First-principles data

GGA-PBEsol run on B3CSc2 [P6/mmm, hexagonal] finished: magnetic moment = 0.00 μ_B/atom
r²SCAN+rVV10 run on Zr3Ru4Bi [P4/mmm] finished: magnetic moment = 0.00 μ_B/atom